When an O atom (bonded to 3 In; 3.74 Å from the defect) at an O vacancy (charge +2; the missing O was bonded to 1 In and 2 Zn; nearest metals Zn at 2.0 Å, Zn at 2.1 Å, In at 2.3 Å, Zn at 3.2 Å and In at 3.6 Å) in amorphous In-Zn oxide (In:Zn = 5:1) is calculated with LAK on r²SCAN geometries (remark: such values missed their lab check; a learned potential made the glass), the ¹⁷O C_Q is 4.03 MHz. We ran r2SCAN meta-GGA on an O atom (bonded to 3 In and 1 Zn; 3.33 Å from the defect) at an O vacancy holding two H (charge +2; as one H on metal and a hydroxyl; the missing O was bonded to 3 In; nearest metals In at 2.1 Å, In at 2.1 Å, In at 2.2 Å, In at 3.0 Å and In at 3.5 Å) in In-Ga-Zn oxide (amorphous, 4:1:1 metal atomic ratio) (remark: such values missed their lab check; a learned potential made the glass; the structure isn't a minimum in HSE06) and found that its ¹⁷O C_Q is -2.92 MHz and its EFG asymmetry parameter η is 0.24. We ran LAK on r²SCAN geometries on an O atom (bonded to 2 In, 1 Ga and 1 Zn at 1.87 to 2.34 Å) in In-Ga-Zn oxide (amorphous, 1:4:1 metal atomic ratio) (quenched, defect-free, sample ID 6) (remark: such values missed their lab check; a learned potential made the glass; the sign means little, as η is near 1) and found that its ¹⁷O C_Q is 2.43 MHz. When an O atom (bonded to 3 In and 1 Zn at 1.94 to 2.30 Å) in amorphous indium-zinc oxide (2:1 In:Zn) (quenched, defect-free, sample ID 3) is calculated with r²SCAN with semicore states (remark: such values missed their lab check; a learned potential made the glass; the sign means little, as η is near 1), the ¹⁷O C_Q is 2.28 MHz. When an O atom (bonded to 1 In and 2 Ga; 3.80 Å from the defect) at an O vacancy (charge 0; the missing O was bonded to 2 In and 1 Ga; nearest metals Ga at 1.6 Å, In at 1.7 Å, In at 2.7 Å, In at 2.9 Å and Ga at 3.4 Å) in amorphous indium-gallium oxide (1:2 In:Ga) is calculated with LAK on r²SCAN geometries (remark: such values missed their lab check; a learned potential made the glass), the ¹⁷O C_Q is 4.67 MHz. We ran LAK on r²SCAN geometries on an O atom (bonded to 3 In; 3.06 Å from the defect) at an O vacancy (charge +2; the missing O was bonded to 3 In; nearest metals In at 2.3 Å, In at 2.3 Å, In at 2.6 Å, In at 3.0 Å and In at 3.5 Å) in glassy In2O3 (remark: such values missed their lab check; a learned potential made the glass; includes a lasting rearrangement of the glass) and found that its ¹⁷O C_Q is 2.94 MHz. We ran LAK on r²SCAN geometries on an O atom (bonded to 4 In; 3.92 Å from the defect) at an O vacancy (charge +2; the missing O was bonded to 2 In and 1 Zn; nearest metals Zn at 2.1 Å, In at 2.4 Å, In at 2.8 Å, Zn at 3.1 Å and Zn at 3.1 Å) in amorphous In-Ga-Zn oxide (In:Ga:Zn = 2:1:3) (remark: such values missed their lab check; a learned potential made the glass; includes a lasting rearrangement of the glass) and found that its ¹⁷O C_Q is -1.41 MHz. We ran HSE06 on r²SCAN geometries on an O atom (bonded to 2 In and 1 Ga; 3.03 Å from the defect) at an O vacancy (charge 0; the missing O was bonded to 3 In; nearest metals In at 1.6 Å, In at 2.2 Å, In at 2.6 Å, In at 2.8 Å and Ga at 3.0 Å) in amorphous indium-gallium oxide (3:1 In:Ga) (remark: such values missed their lab check; a learned potential made the glass) and found that its ¹⁷O C_Q is 5.00 MHz.